Computed values

According to rev-vdW-DF2, tungsten monocarbide (WC) (space group R3m, #160) ((0001) biaxial strain, ε = -2.4%) has a strain normal to the (0001) plane of 1.701 %.